{"formula": "surface reaction IrF6_ads → IrF5_ads + F_ads on Ir(111) with 15.5 × 10¹⁴ cm⁻² of preadsorbed Zn", "case": "in-plane cell area 1.03 nm²", "xc": "harmonic transition-state theory on RPBE//rev-vdW-DF2", "remark": "may be too fast, as any rise to the separated fragments isn't counted", "log10(k_f/s⁻¹) at 200 °C": 11.6, "log10(k_f/s⁻¹) at 300 °C": 11.9, "log10(k_f/s⁻¹) at 400 °C": 12.1, "log10 of the reactive sticking probability at 300 °C": 0.0}
{"formula": "glassy GeSe2", "case": "reaction Ge-Se + HCl → Ge-Cl + H-Se of one molecule with one Ge-Se bond, attack at the Ge of one GeSe4 unit, 2.4 Å bond picked for low final-state energy, leaving Se shared by 2 Ge with a bridging angle of 79°", "xc": "PBE0-D3(BJ) on r2SCAN+rVV10 geometries", "remark": "a learned potential made the glass", "calculated E_g(Γ) before the molecule arrives [eV]": 2.39, "calculated HOMO–LUMO gap of the reactant-complex cell at Γ [eV]": 2.39, "calculated Γ-point band gap of the product supercell [eV]": 2.38}
{"formula": "amorphous In-Zn oxide (In:Zn = 1:2)", "case": "In atom (neighbours O at 2.13, 2.13, 2.14, 2.28 and 2.31 Å; nearest metal Zn at 2.97 Å; 2.2 Å from the defect) at an O vacancy with one H 2.0 Å away (charge 0; as H on metal; the missing O was bonded to 2 In and 2 Zn; the metals nearest to the vacant site are Zn at 1.9 Å, In at 2.0 Å, In at 2.2 Å, Zn at 3.0 Å and Zn at 3.3 Å)", "xc": "LAK on r2SCAN geometries", "remark": "a learned potential made the glass; it may ionize in a larger cell; this form is never the stable one in HSE06", "s contribution to the local spin moment in the PAW sphere [electrons]": 0.019, "on-site p spin magnetisation within the PAW radius [electrons]": 0.022, "on-site d spin population (PAW sphere) [electrons]": 0.007}
{"formula": "Co", "sg": "No. 194", "case": "(0001) cleavage through a layer of substitutional La on Co sites, La coverage 4.78 atoms nm⁻² or 1 per 4 primitive 1×1 cells, no net cell charge, cleavage through a 1.98 Å interlayer gap", "xc": "PBEsol", "remark": "this method missed its lab check", "change in relaxed work of separation per La atom (bulk-to-surface segregation energy, negative if embrittling) [eV]": -4.19, "change in relaxed work of separation ΔW_sep/W_sep,0 relative to the pure crystal [%]": -63.4}
{"formula": "bare MgO(100)", "case": "ordered monolayer of the thiol C6H6S (R-SH → RS* + H*, R = phenyl, H* on a surface anion), 4.55 molecules per nm², 2 per cell", "xc": "r2SCAN+rVV10 on rev-vdW-DF2 geometries", "remark": "this kind of calculation missed its lab check; such changes were mostly too negative; protons moved, so the layer isn't quite the equation's product", "ΔΦ (vacuum level shift, no band bending) [eV]": 0.50}
{"formula": "interstitial H at the Σ9 (221)[1-10] symmetric tilt grain boundary in diamond-cubic Si", "case": "in charge state -1, with 1.33 nm² of boundary area per solute atom", "xc": "HSE06", "remark": "not checked against measurements; no finite-size charge correction; its zero is rough, as the thin grains aren't like the bulk", "segregation energy at the most stable site, relative to an interstitial site in bulk Si (negative = favorable segregation) [eV]": -0.22}
{"formula": "HfSSe (Se-Hf-S upward) on HfSe2, AbC AcB stacked heterobilayer", "case": "atomic planes listed from the bottom, A/B/C for anions, layers strained to share one in-plane unit cell", "xc": "rev-vdW-DF2", "remark": "not checked against measurements", "electrostatic potential of the top vacuum region relative to the bottom one [mV]": 117.8, "wavenumber of the rigid-layer shear mode [1/cm]": 12.6, "LB mode frequency (rigid-layer approximation) [1/cm]": 28.2}
{"formula": "reaction SiCl2N(C(CH3)(NCH3))(CH3)* → SiClN(C(CH3)(NCH3))(CH3)* + Cl* on Ni/Si-terminated NiSi(010) (axes b < a < c)", "xc": "RPBE//rev-vdW-DF2", "activation energy from the adsorbed reactant [eV]": 0.17}
{"formula": "InP", "sg": "No. 216", "case": "H_i at the P-terminated core of the 30° Shockley partial, Burgers vector 1/6⟨112⟩, line along ⟨110⟩, glide plane (111), core structure: glide set, with its core atoms paired along the line, one defect per 16.7 Å of line", "xc": "r2SCAN", "remark": "this method missed its lab check in Si; includes the potential of a charged line, which depends on the cell", "binding energy to the dislocation (positive = attractive) at a Fermi level 0.49 eV above the VBM [eV]": 0.86, "binding energy to the dislocation (positive = attractive) at a Fermi level 0.99 eV above the VBM [eV]": 1.86}
{"formula": "amorphous Al2O3 with 7.2 OH groups/nm²", "case": "N atom (bonded to 2 C and Hf; accepting an H bond from O; one of 4 alike) of intact adsorbed Hf(NEt2)4, areal coverage of 0.45 per square nanometer", "xc": "r2SCAN on r2SCAN+rVV10 geometries", "remark": "one small patch, and a learned potential made the glass; the surface is metastable, as it has a lower form; at best metastable, as a reacted form is lower", "N Bader charge (ground state) [e]": -1.29, "final-state partial charge on N from Bader analysis, including the charge of the core hole [e]": -1.21, "gain in QTAIM electron population of the adsorbate due to the core hole (exaggerates the charge transfer)": 0.11, "range of initial-state N 1s core-level shifts among like atoms (max − min) [eV]": 0.45}
{"formula": "clean (-111)-oriented monoclinic HfO2 surface", "case": "surface O atom (bonded to 2 Hf, and to Ti of the adsorbate; 0.2 Å above the adsorbate-free surface's top heavy atom) beside reacted TiI4 (split into I3Ti (on Hf and O) and I (on Hf)), areal coverage of 0.76 per square nanometer", "xc": "HSE06 ΔSCF on r2SCAN+rVV10 geometries", "remark": "its lab check passed, but had no case like this; other products may be lower", "O 1s core-level binding energy (CLBE, from the surface's pre-adsorption vacuum level, aligned to one measured peak) [eV]": 536.18, "ΔE_B(O 1s) relative to the substrate line [eV]": 0.69}
{"formula": "hexagonal La2O3", "case": "N–vacancy complex (N(O)–Vac(O)), charge 0, spin 1/2, on the O site with 6 La at a mean 2.73 Å and the O site with 4 La at a mean 2.39 Å, about Cs symmetry, nucleus: La with 7 O at 2.35 to 2.75 Å, 3.82 Å from the atom with the most spin, mean of 2 alike", "xc": "PBEsol on HSE06 geometries", "∫(ρ↑ − ρ↓) dV over the atom's Voronoi cell [electrons]": 0.001}
{"formula": "PtAl2", "sg": "Fm-3m", "case": "S migration by the interstitial mechanism, at rest S takes a site of Pt and pushes that atom out, under 1 bar of S2, as if the solution stayed dilute and no compound formed", "xc": "RPBE + harmonic transition-state theory on rescaled r2SCAN geometries and vibrations", "remark": "not checked against measurements; the lowest interstitial has a host atom off its site, which may take a high barrier to reach; in the undisturbed crystal it would dissolve less, bind to vacancies much more strongly and perhaps move faster; beyond the dilute limit, so only a formal value", "common logarithm of the permeability coefficient in atoms per metre per second at 100 °C": -4.1, "common logarithm of the permeability coefficient in atoms per metre per second at 400 °C": 5.6}
{"formula": "perovskite BaZrO3 with 2 Ta substituting for Zr and 1 Ba vacancy per 8 formula units", "case": "lowest-energy arrangement among those sampled, no residual stress, space group R-3m, pseudocubic axes a ≤ b ≤ c, single domain, 0 K, constant-strain conditions", "xc": "r2SCAN+rVV10 with PBEsol's Born charges and ε∞", "remark": "this method missed its lab check", "Tr(ε_static)/3": 52.8, "static relative permittivity along the a axis": 52.8, "static dielectric tensor component ε_bb": 52.8, "static ε_r along c": 52.8}
{"formula": "monoclinic ZrO2", "case": "F–F complex (F(O)–F(i)), charge -1, spin 1/2, on the O site with 3 Zr at a mean 2.09 Å, about C1 symmetry, nucleus: F with 3 Zr at 2.19 to 2.34 Å, 1 F at 2.27 Å and 1 O at 2.39 Å, part of the defect, 2.31 Å from the atom with the most spin", "xc": "HSE06", "remark": "in a test radical the isotropic part was over 25% off the all-electron value", "smallest-magnitude ¹⁹F HFC tensor principal component [MHz]": 1.10, "principal value of A(¹⁹F) with the second-largest magnitude [MHz]": 1.41, "largest-magnitude principal value of the ¹⁹F hyperfine tensor [MHz]": 33.8, "core-polarization contribution to the isotropic ¹⁹F hyperfine constant [MHz]": -4.89}
{"formula": "β-Si3N4(0001) slab terminated by 6.0 NH2 and 6.0 NH per square nanometer of surface", "case": "F atom (bonded to C; 2.2 Å above the adsorbate-free surface's top heavy atom; one of 3 alike) of intact adsorbed hexafluoroacetylacetone (enol), areal coverage of 0.67 per square nanometer", "xc": "PBEsol ΔSCF on r2SCAN+rVV10 geometries", "remark": "not checked against measurements; at best metastable, as a reacted form is lower", "core-level F 1s binding-energy shift (relative to F bonded to C in gaseous Hhfac, F-C 1.35 Å) [eV]": -3.16}
{"formula": "ZrN", "sg": "No. 225", "case": "uniaxial tension along [100] superimposed on a constant hydrostatic pressure of 8 GPa, other stress components relaxed, stress and strain relative to the hydrostatic state", "xc": "r2SCAN", "remark": "past the first instability in r2SCAN", "tensile Cauchy stress σ at a strain of 10% [GPa]": 34.3, "tensile Cauchy stress σ at a strain of 12.5% [GPa]": 36.1, "tensile Cauchy stress σ at a strain of 13.4% [GPa]": 36.2, "tensile Cauchy stress σ at a strain of 15% [GPa]": 35.8, "tensile Cauchy stress σ at a strain of 17.5% [GPa]": 35.2}
{"formula": "Al(CH3)2 adsorbed on the CO-precovered Al-terminated RuAl(100) surface (11.2 CO/nm²)", "case": "in-plane cell area 1.07 nm²", "xc": "optB88-vdW//rev-vdW-DF2", "remark": "the same calculation in rev-vdW-DF2 missed its lab check on clean surfaces; the layer rearranges into a higher form than its reference, and a lower one may exist; an adsorbed state may be short-lived", "formation energy w.r.t. Al(s) + CH4(g) + H2(g) [eV]": 2.18}
{"formula": "In-Ga-Zn oxide (amorphous, 2:1:2 metal atomic ratio)", "case": "O atom (bonded to 2 In and 1 Zn; 3.21 Å from the defect) at an O vacancy with one H 2.2 Å away (charge -1; as H on metal; the missing O was bonded to 3 In and 1 Ga; the metals nearest to the vacant site are Ga at 1.6 Å, In at 2.2 Å, In at 2.5 Å, In at 2.5 Å and Ga at 3.4 Å)", "xc": "r2SCAN", "remark": "such values missed their lab check; a learned potential made the glass; it may ionize in a larger cell; metals trap two of the electrons, and in HSE06 such forms are almost never as stable as charge +1", "¹⁷O quadrupole coupling constant (C_Q) [MHz]": 4.44, "quadrupolar asymmetry parameter η_Q": 0.33}
{"formula": "sphalerite-type ZnS(110) with one H2S for each top-layer Zn, one third of them dissociated into SH and H", "case": "O atom (bonded to Mo; accepting an H bond from S; one of 2 alike) of intact adsorbed MoO2Cl2, areal coverage of 0.82 per square nanometer", "xc": "r2SCAN+rVV10", "remark": "the surface is metastable, as it has a lower form", "length of the O–Mo bond [Å]": 1.71, "H···A hydrogen-bond length (accepted from S) [Å]": 1.87, "Δz above the uppermost heavy atom of the adsorbate-free surface [Å]": 1.0}
{"formula": "hydrolysis of the Al–N bond in the AlN cluster model AlCl2(H2O)-NH2 by H2O in aqueous solution", "case": "hydrolysis in pure water, 3 additional explicit water molecules", "xc": "PBE0-D3(BJ)/SMD//B3LYP-D4", "remark": "this method missed its lab check; includes the metal's uptake of water; the metal may hold too few waters", "Gibbs free energy of the reactant complex relative to the separated reactants at 25 °C [kJ/mol]": 2.8, "free energy barrier to Al–N bond breaking measured from the isolated reactants at 25 °C [kJ/mol]": 32.2, "ΔG(separated reactants → product complex) at 25 °C [kJ/mol]": -22.4}
{"formula": "aqueous Si(SiH3)3-H + HF2⁻ reaction (Si-H cleavage, Si cluster model)", "case": "no added explicit waters, c(etchant) = 1 mol dm⁻³, via an associative pathway", "xc": "ωB97M-V/SMD//B3LYP-D4", "remark": "this method missed its lab check; with so few waters the barrier may be far off", "gas-phase electronic component of the free-energy barrier at 25 °C [kJ/mol]": -35.7, "implicit solvation term in ΔG‡ (25 °C) [kJ/mol]": 72.7, "ZPE correction to the activation free energy at 25 °C [kJ/mol]": 0.6, "thermal enthalpy term ΔH‡_therm of the Gibbs energy of activation at 25 °C [kJ/mol]": 1.5, "-TΔS term in the Gibbs free energy barrier at 25 °C [kJ/mol]": 35.4}
{"formula": "indium zinc oxide (amorphous, 5 In per 1 Zn)", "case": "O atom (bonded to 3 In; 3.65 Å from the defect) at an O vacancy holding one H (charge -1; as H on metal; the missing O was bonded to 3 In; nearest metals In at 1.7 Å, In at 2.0 Å, In at 2.3 Å, In at 2.9 Å and Zn at 3.4 Å)", "xc": "LAK on r2SCAN geometries", "remark": "such values missed their lab check; a learned potential made the glass; the structure isn't a minimum in HSE06; it may ionize in a larger cell; metals trap two of the electrons, and in HSE06 such forms are almost never as stable as charge +1", "¹⁷O quadrupole coupling constant (C_Q) [MHz]": 3.30}
{"formula": "the reaction NiI2* → NiI* + I* on Al-terminated NiAl(100)", "xc": "harmonic transition-state theory on rev-vdW-DF2", "remark": "this method missed its lab check on barriers", "log10(k_f/s⁻¹) at 200 °C": 12.0, "log10(k_f/s⁻¹) at 300 °C": 12.0, "log10(k_f/s⁻¹) at 400 °C": 12.1, "log10 of the site-normalized backward rate constant in s⁻¹ at unit coverages, 300 °C": 10.6}